Computed values

polar Pca2₁ phase of HfO₂ with 6.25 cat.% Na and compensating vacancies on 4.69% of O sites, zero stress, single Hf₃₀Na₂O₆₁ SQS, homogeneous polarization switching via Pbcm, O ions crossing the cation planes
functional: HSE06 on r²SCAN+rVV10 geometries
computed band gap E_g (at the transition state): 5.0 eV

monoclinic HfO₂, niobium-on-hafnium substitution complexed with a zirconium-on-hafnium substitution (NbHf–ZrHf), q = -1, S = 1, approximate C1 symmetry
functional: r²SCAN on HSE06 geometries
spin population summed over all Hf atoms: 0.11 electrons
spin population summed over all Nb atoms: 1.43 electrons
spin population summed over all O atoms: 0.43 electrons
spin population summed over all Zr atoms: 0.03 electrons

amorphous indium gallium zinc oxide with an atomic ratio of In:Ga:Zn = 2:1:1, O atom (neighbours Zn at 2.01 Å (which has 4 O), In at 2.15 Å (6 O), In at 2.16 Å (6 O), In at 2.18 Å (5 O); 2.27 Å from the defect) at an O vacancy holding one H (charge +1; as H on metal; the missing O was bonded to 3 In and 1 Zn; nearest metals In at 2.0 Å, Zn at 2.0 Å, In at 2.3 Å, In at 2.4 Å and Ga at 3.2 Å)
functional: r2SCAN
remark: such values missed their lab check; a learned potential made the glass
¹⁷O QCC (C_Q): -2.57 MHz
EFG tensor asymmetry: 0.11

OH-terminated α-cristobalite SiO₂(101), 4.9 single SiOH/nm², reaction O-AlMeCl* + OH → O-AlCl(OH)* + Me (ligand's substitution by a radical; following O-H* + AlMe2Cl → O-AlMeCl* + CH4; the grafted Al is bonded to one O and one OH of the surface), cell cross-section 1.63 nm² parallel to the surface
functional: ωB97M-V//r²SCAN+rVV10 with a CCSD(T) cluster correction
remark: not checked against measurements; a barrierless path may exist; the saddle may be that of another motion
transition state energy with respect to the isolated reactants: -1.20 eV
E_a,rev (from adsorbed products): 0.88 eV